First-principles data

YScNi₂Zn in No. 44 by DFT (r2SCAN) => interband ε2 (0.5 eV) 50, interband ε2 (0.75 eV) 48, interband ε2 (1 eV) 36, interband ε2 (1.25 eV) 27, interband ε2 (1.5 eV) 23, interband ε2 (2 eV) 18
SrRh₂Al₁₀ in No. 63 by DFT (r2SCAN) => interband ε2 (0.5 eV) 52, interband ε2 (0.75 eV) 48, interband ε2 (1 eV) 38, interband ε2 (1.25 eV) 37, interband ε2 (1.5 eV) 37, interband ε2 (2 eV) 36
CaIn₂Bi₅ in No. 139 by r²SCAN+rVV10 => interband ε2 (0.5 eV) 122, interband ε2 (0.75 eV) 70, interband ε2 (1 eV) 50, interband ε2 (1.25 eV) 45, interband ε2 (1.5 eV) 38, interband ε2 (2 eV) 20
omega-RhCu₂Al₇ by DFT (r2SCAN) => interband ε2 (0.5 eV) 71, interband ε2 (0.75 eV) 54, interband ε2 (1 eV) 38, interband ε2 (1.25 eV) 41, interband ε2 (1.5 eV) 36, interband ε2 (2 eV) 36